DFT results

1. Ti₅ScN₆ (space group C2/m, monoclinic): DFT (r2SCAN) formation energy -2.0 eV per atom